When MoPO₅ in C2/c, #15 (under 4 GPa pressure) is calculated with PBEsol+DMFT, the largest long-lived d-shell local moment in the paramagnetic state is 0.742 μB, the largest instantaneous d-shell magnetic moment is 1.675 μB and the quasiparticle mass renormalisation is 1.949.
When LaRhNiSnSb in P4/nmm, #129 ((100) in-plane biaxial strain of -3%) is calculated with PBEsol+DMFT, the largest long-lived d-shell local moment in the paramagnetic state is 0.155 μB, the largest instantaneous d-shell magnetic moment is 1.171 μB and the quasiparticle mass renormalisation is 1.159.
We ran PBEsol+DMFT on RhBiSe in P213 (at 6 GPa) and found that its largest long-lived d-shell local moment in the paramagnetic state is 0.012 μB and its largest instantaneous d-shell magnetic moment is 1.153 μB.
We ran PBEsol+DMFT on monoclinic vanadium ditelluride (under +5.4% shear between [100] and [010]) and found that its largest long-lived d-shell local moment in the paramagnetic state is 0.936 μB, its largest instantaneous d-shell magnetic moment is 2.128 μB and its quasiparticle mass renormalisation is 1.649.
When K₂Li₂MoO₄ in C2/m, #12 is calculated with PBEsol+DMFT, the largest long-lived d-shell local moment in the paramagnetic state is 1.806 μB and the largest instantaneous d-shell magnetic moment is 2.166 μB.
We ran PBEsol+DMFT on Mg2ScCrO6 in C2/m and found that its largest long-lived d-shell local moment in the paramagnetic state is 1.032 μB, its largest instantaneous d-shell magnetic moment is 1.862 μB and its quasiparticle mass renormalisation is 2.548.
When V₅Ge₃ in P6₃/mcm, #193 is calculated with PBEsol+DMFT, the largest long-lived d-shell local moment in the paramagnetic state is 0.621 μB, the largest instantaneous d-shell magnetic moment is 2.031 μB and the quasiparticle mass renormalisation is 1.563.
We ran PBEsol+DMFT on PdPbBr6 in R-3m and found that its largest long-lived d-shell local moment in the paramagnetic state is 0.019 μB and its largest instantaneous d-shell magnetic moment is 0.978 μB.
When RhNi₇ in Fm3̄m, #225 ((001) in-plane biaxial strain of -1.6%) is calculated with PBEsol+DMFT, the largest long-lived d-shell local moment in the paramagnetic state is 0.404 μB, the largest instantaneous d-shell magnetic moment is 1.226 μB and the quasiparticle mass renormalisation is 2.070.
When FeCoCd in P6₃/mmc, #194 is calculated with PBEsol+DMFT, the largest long-lived d-shell local moment in the paramagnetic state is 2.551 μB and the largest instantaneous d-shell magnetic moment is 2.727 μB.
We ran PBEsol+DMFT on CoFe in C2/m, #12 and found that its largest long-lived d-shell local moment in the paramagnetic state is 0.733 μB, its largest instantaneous d-shell magnetic moment is 1.969 μB and its quasiparticle mass renormalisation is 1.800.
We ran PBEsol+DMFT on Sc₄Co in I4/m, #87 and found that its largest long-lived d-shell local moment in the paramagnetic state is 0.270 μB, its largest instantaneous d-shell magnetic moment is 1.433 μB and its quasiparticle mass renormalisation is 1.105.
We ran PBEsol+DMFT on CoPd₃ in P4/nmm, #129 and found that its largest long-lived d-shell local moment in the paramagnetic state is 1.512 μB, its largest instantaneous d-shell magnetic moment is 1.897 μB and its quasiparticle mass renormalisation is 2.924.
When NbCo3B2 in P6/mmm is calculated with PBEsol+DMFT, the largest long-lived d-shell local moment in the paramagnetic state is 0.100 μB, the largest instantaneous d-shell magnetic moment is 1.711 μB and the quasiparticle mass renormalisation is 1.257.
We ran PBEsol+DMFT on Ta2CoAl3 in R-3m and found that its largest long-lived d-shell local moment in the paramagnetic state is 0.252 μB, its largest instantaneous d-shell magnetic moment is 1.402 μB and its quasiparticle mass renormalisation is 1.194.
When HfNi₃ in Pmmn, #59 is calculated with PBEsol+DMFT, the largest long-lived d-shell local moment in the paramagnetic state is 0.060 μB, the largest instantaneous d-shell magnetic moment is 1.019 μB and the quasiparticle mass renormalisation is 1.284.